Calculated properties

[rVV10] Se₂Si (Ibam), at 6 GPa: wavenumber of the lowest-lying optical phonon at the Brillouin zone centre (negative if imaginary) = 92.86 cm^-1
[hybrid DFT (HSE06)] AsGa₃InN₃ (P3m1): wavenumber of the lowest-lying optical phonon at the Brillouin zone centre (negative if imaginary) = 36.40 cm^-1
[DFT (r2SCAN)] Pt6SiGe3 (C2/m), +1.6% uniaxial strain along [100]: wavenumber of the lowest-lying optical phonon at the Brillouin zone centre (negative if imaginary) = 46.79 cm^-1
[PET-OMat-S (machine-learned potential)] CaMn₂O₅ (Pmmn): wavenumber of the lowest-lying optical phonon at the Brillouin zone centre (negative if imaginary) = 89.78 cm^-1
[HSEsol] GeN₂Na₂ (I4/mmm), ε_biax = +1.5% in the (100) plane: wavenumber of the lowest-lying optical phonon at the Brillouin zone centre (negative if imaginary) = 97.52 cm^-1
[DFT (PBEsol)] matlockite-type BrFSr: wavenumber of the lowest-lying optical phonon at the Brillouin zone centre (negative if imaginary) = 90.94 cm^-1, average lattice thermal conductivity at 300 K = 2.772 W/(m·K), lattice thermal conductivity κ_⊥ (normal to c) at 300 K = 3.233 W/(m·K), c-axis lattice thermal conductivity at 300 K = 1.852 W/(m·K), directionally averaged lattice thermal conductivity at 300 K without isotope scattering = 2.788 W/(m·K)
[DFT (r2SCAN)] Ag₃HfNaSe₄ (P4̄3m): wavenumber of the lowest-lying optical phonon at the Brillouin zone centre (negative if imaginary) = 31.87 cm^-1, ε_∞ (isotropic average) = 5.085, direction-averaged n(0) = 2.255, n_e − n_o = 0.000
[DFT (r2SCAN)] CoPt3Si8 (Pm-3m): wavenumber of the lowest-lying optical phonon at the Brillouin zone centre (negative if imaginary) = 101.2 cm^-1